Calculated properties

1. AuCu4Zn4 in I4/mmm: r2SCAN+SOC (remark: doubtful: it includes the strain energy of another functional's geometry) formation energy -0.10 eV/atom
2. CsNaHgTe2 in I-4m2: hybrid DFT (HSE06) lattice constant a 4.820 Å, lattice constant c 15.86 Å, density 5.511 g/cm³, mean distance to the nearest neighbour 3.192 Å, shortest distance between two atoms 2.972 Å
3. ordered In0.5Al0.5Se in I4/mcm, Te-for-Se substitution (TeSe), site fraction 1/16: TM density of states within about 0.4 eV of the Fermi level 0.124 states/eV per atom
4. Ir4Cu3Pd in C222: DFT-PBEsol density of states within about 0.4 eV of the Fermi level 0.924 states/eV per atom, shear modulus (Hill average) 106.1 GPa, Young's modulus (Hill average) 282.4 GPa, highest zone-centre vibration of the computed cell 246.4 cm⁻¹, energy of mixing from IrCu and IrPd in the I41/amd structure -10.28 meV/atom, Poisson's ratio (Hill average) 0.331
5. Cs2NaTiCl6 (1 1 0) surface in Fm-3m, 7.3 Å thick film: hybrid DFT (HSE06) calculated band gap 2.77 eV
6. MoCoGa in F-43m: DFT (r2SCAN) formation energy -0.09 eV/atom
7. Rh4ZnGe2 in P4/mmm, neutral N interstitial, 28-atom cell: hybrid DFT (HSE06) density of states within about 0.4 eV of the Fermi level 0.214 states/eV per atom
8. Ra2YMoO6 (1 1 0) surface in Fm-3m, 6.0 Å thick film: PET-MAD-S 1.6 (machine-learned potential) surface energy 1.22 J/m2
9. TiRu4Ge3 in I4/mmm, (100) surface, 8.5 Å film: DFT (r2SCAN) (remark: doubtful) density of states within about 0.2 eV of the Fermi level 0.551 states/eV per atom
10. wurtzite aluminum phosphide (11-20) surface, 15.4 Å thick film: DFT (LDA) electron affinity 4.03 eV
11. Ag2NiGaF8 (0 1 0) surface in Cmmm, 3.7 Å thick film: SevenNet-0 (machine-learned potential) surface energy 0.11 J/m2
12. CsPrS2 in R-3m, (11-20) surface, 4.2 Å film: DFT (r2SCAN) electron affinity 3.15 eV